{"compound": "amorphous InGaZnO4 of low density (5.53 g/cm³)", "system": "In atom (neighbours O at 2.10, 2.10, 2.19, 2.21, 2.22 and 2.35 Å; nearest metal In at 3.23 Å; 4.65 Å from the defect) at an O vacancy with one H 2.4 Å away (charge 0; as H on metal; the missing O was bonded to 2 In and 1 Zn; the metals nearest to the vacant site are In at 1.9 Å, In at 2.3 Å, Zn at 2.4 Å, In at 3.2 Å and Zn at 3.3 Å)", "method": "LAK on r2SCAN geometries", "remark": "a learned potential made the glass; this form is never the stable one in HSE06", "integrated s spin density within the atom's PAW sphere [electrons]": 0.002, "spin-up minus spin-down p occupancy of the atom's PAW sphere [electrons]": 0.000, "atomic d spin population ρ_d within the PAW radius [electrons]": 0.001}